DFT results

When a H–vacancy defect pair (H_i–V_O) in m-HfO2 (on the O site with 3 Hf neighbours at a mean 2.08 Å, net spin 1 μB at charge 0 and 0 μB at charge -1, in a metastable form at charge -1) is calculated with DFT-HSE06 (remark: one charge is never the lowest (negative U)), the (0/−) acceptor level above the valence band is 5.21 eV and the (0/−) acceptor level below the conduction band is 0.50 eV.